Computed values

1. Ge$_5$Si$_3$Sn$_2$ [Cm, no. 8], neutral Ge$_{\mathrm{Si}}$ defect (site 2 of 3), 30-atom supercell, referenced to the pure elements: SevenNet-l3i5 (machine-learned potential) defect formation energy -0.1 eV
2. wurtzite BAs [P63mc], neutral B-on-As antisite, 36-atom cell, As-rich: DFT (PBE) defect formation energy 2.4 eV
3. MgO$_4$Sn$_3$ [Pmm2, no. 25], neutral V$_{\mathrm{Sn}}$ defect (site 1 of 2), 32-atom supercell, referenced to the pure elements: rev-vdW-DF2 defect formation energy 3.1 eV
4. tantalum arsenide [P-6m2, no. 187], neutral V$_{\mathrm{As}}$ defect, 36-atom host supercell, As-rich regime: DFT (PBEsol) defect formation energy 4.3 eV
5. MoW [P4/mmm, no. 123], neutral Mo$_{\mathrm{W}}$ defect, 32-atom supercell at +0.75% equibiaxial strain parallel to (001), W-rich growth conditions: PET-OMAD-S (machine-learned potential) defect formation energy 0.0 eV
6. Si4GeC3 [P-43m], neutral Ge interstitial, 32-atom cell, from the pure elements: DFT (PBE) defect formation energy 3.0 eV
7. CNTi$_2$ [P-1, no. 2], neutral V$_{\mathrm{C}}$ defect, 32-atom supercell, referenced to the pure elements: PET-OMAD-S (machine-learned potential) defect formation energy 1.1 eV
8. Mg$_4$Se$_3$Te [R3m, no. 160], neutral V$_{\mathrm{Se}}$ defect (site 2 of 3), 32-atom supercell, -3% in-plane biaxial strain, (0001)-oriented in the ordered crystal's frame, pure-element reservoirs: PBEsol+D3(BJ) (remark: doubtful: it includes the strain energy of another functional's geometry) defect formation energy 4.3 eV
9. CaRh$_2$ [Fd-3m, no. 227], neutral V$_{\mathrm{Rh}}$ defect, 24-atom host supercell, Ca-rich regime: r2SCAN meta-GGA defect formation energy 0.8 eV
10. silicon [I4$_1$/amd, no. 141], neutral V$_{\mathrm{Si}}$ defect, (001) biaxial strain ε = +1%, 32-atom cell, relative to the pure elements: GFN1-xTB (tight binding) defect formation energy 2.4 eV; vs expt.: Si (Fd-3m): vacancy formation energy 3.6 eV (EPR)
11. Al$_3$As$_6$Ga$_2$In [P1, no. 1], neutral In$_{\mathrm{Al}}$ defect (site 3 of 3), 24-atom supercell, referenced to the pure elements: DFT (PBE) defect formation energy 0.7 eV
12. K2PtF6 [P-3], neutral H interstitial, 27-atom cell, from the pure elements: SevenNet-l3i5 (machine-learned potential) defect formation energy -0.4 eV
13. YAl2 [Fd-3m], neutral O interstitial, 48-atom cell, Y-rich: MACE-MPA-0 (machine-learned potential) defect formation energy -4.2 eV
14. CNNbTa [R3m, no. 160], neutral V$_{\mathrm{Nb}}$ defect, 28-atom supercell, referenced to the pure elements: PET-OMat-S (machine-learned potential) defect formation energy 2.0 eV
15. InAlN2 [Cm], neutral In vacancy, under +1% of biaxial strain in the (10-10) plane (on the ordered crystal's own axes), 32-atom cell, from the pure elements: PBE+rVV10L (remark: doubtful: it includes the strain energy of another functional's geometry) defect formation energy 5.5 eV
16. HfO$_8$Si$_3$ [C2/m, no. 12], neutral Hf$_{\mathrm{Si}}$ defect (site 1 of 2), 24-atom supercell, referenced to the pure elements: MACE-MPA-0 (machine-learned potential) defect formation energy -1.2 eV
17. C$_5$GeSi$_5$Sn [P3m1, no. 156], neutral V$_{\mathrm{Si}}$ defect (site 2 of 5), 36-atom supercell, referenced to the pure elements: PET-OMAD-S (machine-learned potential) defect formation energy 6.7 eV
18. aluminum oxide [R-3, no. 148], neutral V$_{\mathrm{Al}}$ defect (site 2 of 3), 40-atom host supercell, Al-rich regime: SevenNet-l3i5+D3(BJ) (machine-learned potential) defect formation energy 12.2 eV
19. Mo$_2$S$_2$SeTe [P3m1, no. 156], neutral V$_{\mathrm{Mo}}$ defect (site 4 of 4), 36-atom supercell, referenced to the pure elements: optB86b-vdW (remark: doubtful: it includes the strain energy of another functional's geometry) defect formation energy 5.3 eV
20. GeSb$_2$Se$_2$Te$_2$ [R3m, no. 160], neutral V$_{\mathrm{Sb}}$ defect (site 2 of 2), 28-atom supercell, referenced to the pure elements: rev-vdW-DF2 defect formation energy 1.3 eV
21. GaInN$_2$ [P-4m2, no. 115], neutral Ga$_{\mathrm{In}}$ defect, 32-atom supercell, referenced to the pure elements: MACE-MPA-0 (machine-learned potential) defect formation energy -1.1 eV
22. AgMg [P3m1, no. 156], neutral V$_{\mathrm{Mg}}$ defect (site 2 of 6), 48-atom host supercell, Mg-rich regime: DFT (PBE) (remark: doubtful: it includes the strain energy of another functional's geometry) defect formation energy 0.8 eV
23. MgO$_3$Zn$_2$ [I-4m2, no. 119], neutral V$_{\mathrm{O}}$ defect (next to 4 Zn), (001) biaxial strain ε = -2.4%, 30-atom cell, relative to the pure elements: DFT (PBE) (remark: doubtful: it includes the strain energy of another functional's geometry) defect formation energy 3.1 eV
24. As$_4$In$_6$PSb [Cm, no. 8], neutral Sb$_{\mathrm{In}}$ defect (site 4 of 4), 36-atom supercell, referenced to the pure elements: SevenNet-l3i5 (machine-learned potential) defect formation energy 1.2 eV